Formula, Space group, Case, Theory, Remark, Result
SrY2O4, Fd-3m, La on Sr's site, r²SCAN with HSE06 band edges, further charges may be stable, N_unpaired (q = +1) 0.00; N_unpaired (q = 0) 1
monoclinic CdCu₂SiSe₂S₂, "C2, monoclinic", N substitutional on Se (NSe), r²SCAN with HSE06 band edges, further charges may be stable, N_unpaired (q = 0) 1; N_unpaired (q = -1) 0.00
tetragonal Cu₂S, "P4₃2₁2, tetragonal", As substitutional on S (AsS), r²SCAN with HSE06 band edges, further charges may be stable, N_unpaired (q = 0) 1; N_unpaired (q = -1) 0.00
ZB GaAs, -, Cu substitutional on Ga (CuGa), r²SCAN with HSE06 band edges, further charges may be stable, N_unpaired (q = 0) 0.00; N_unpaired (q = -1) 1; N_unpaired (q = -2) 0.00
corundum-type Ta₂Mg₄O₉, "P-3c1, trigonal", O self-interstitial (Oᵢ), r²SCAN with HSE06 band edges, further charges may be stable, N_unpaired (q = +1) 1; N_unpaired (q = 0) 0.00; N_unpaired (q = -2) 0.00
La3CuGeSe7, P63, Ge on La's site, r²SCAN+rVV10 with HSE06 band edges, further charges may be stable, N_unpaired (q = 0) 1; N_unpaired (q = -1) 0.00
rutile SnO₂, -, Be substitutional on Sn (BeSn), r²SCAN with HSE06 band edges, -, N_unpaired (q = +2) 0.00; N_unpaired (q = +1) 1; N_unpaired (q = 0) 0.00; N_unpaired (q = -1) 1; N_unpaired (q = -2) 0.00
monoclinic CaGeSiO₅, "C2/c, monoclinic", P substitutional on Si (PSi), r²SCAN with HSE06 band edges, further charges may be stable, N_unpaired (q = +1) 0.00; N_unpaired (q = 0) 1